Calculated properties

Q: What does r2SCAN+rVV10 give for the band of the rock of CH3 bonded to C (mixed with the C-O stretch of O bonded to Al and C; the 2nd highest in wavenumber of 3 such; one mode per cell) at the reacting site after the step O-SiMe3* + AlMe2(OiPr) → O-AlMe(OiPr)* + SiMe4 (earlier: SiMe3(NMe2) binds at O-H and loses NMe2 as HNMe2) on SiO2(101) (α-cristobalite, 4.9 single silanols/nm²) (1.6 nm² cell) (remark: the product may have lower forms)?
A: The contrib. of named motion to band is 51 %.

Q: What does r2SCAN+rVV10 give for the band of the torsion of OH bonded to Si (mixed with the Mo-Cl stretch of Cl bonded to Mo; the lower in wavenumber of 2 such; one mode per cell) at the reacting site after the step O-H* + MoO2Cl2 → O-MoO2Cl* + HCl on Si(111) slab bearing a single chemisorbed OH on every top-layer atom (1.2 nm² cell) (remark: an idealized termination; the product may have lower forms)?
A: The contrib. of named motion to band is 48 %.